Al$_{3}$Ag$_{3}$Co$_{2}$ (No. 8) / PBEsol / volume: 14 Å³/atom
Co$_{3}$Si (No. 194), Re substituting for Si, substituted fraction x = 1/6 / r2SCAN+SOC / electronic DOS in a window of about ±0.4 eV centered on the Fermi energy: 1.078 states/eV per atom
RhTi$_{2}$Si$_{2}$ (No. 127) / r2SCAN / E$_{f}$: -0.9 eV atom⁻¹
Zr$_{5}$CaN$_{6}$ (No. 12), (010) surface, thickness t = 4.9 Å / r2SCAN / mean distance to the closest neighbouring atom: 2.232 Å / z$_{max}$ − z$_{min}$ of the slab's atomic positions: 3.220 Å / shortest interatomic distance: 2.212 Å
ZnNi$_{3}$Ta$_{2}$ (No. 194) / SevenNet-0 (machine-learned potential) / volume: 13 Å³/atom
scheelite-type BaWO4 (I41/a), Mg substituting for W, 25% Mg / HISS / total magnetization of the cell: 4 Bohr magnetons
SnPdSe$_{4}$ (No. 10), 2D slab, 1 ML / HSE06+D3(BJ) / electron affinity χ: 5.0 eV
hexagonal GaTe (P63/mmc), Co substituting for Ga, 1 in 16 / HSE06+D3(BJ) / total magnetization of the cell: 2 Bohr magnetons / max. atomic spin moment m$_{s}$: 2.272 Bohr magnetons
Zn4Ga5Al2 (C2/m), (100) surface, 10.4 Å film / PBEsol / electronic DOS in a window of about ±0.2 eV centered on the Fermi energy: 0.347 states/eV per atom
tetragonal TiPbO$_{3}$, Ru substituting for Pb, substituted fraction x = 1/8 / PBEsol+DMFT / largest lasting magnetic moment of any d shell in the paramagnetic regime: 1.887 Bohr magnetons / max. instantaneous d moment: 2.135 Bohr magnetons
CoTaSi (No. 62), neutral Co antisite on the Ta site, pure-element reservoirs, 24-atom supercell / r2SCAN / energy of formation: 2.2 eV
IrAg$_{2}$F$_{6}$ (No. 162), Pb substituting for Ag, substituted fraction x = 1/6 / PBEsol / electronic DOS in a window of about ±0.4 eV centered on the Fermi energy: 0.651 states/eV per atom / spin polarisation of the electronic states near the Fermi level: -33.36 % / total magnetization of the cell: 1.998 Bohr magnetons / max. atomic spin moment m$_{s}$: 0.362 Bohr magnetons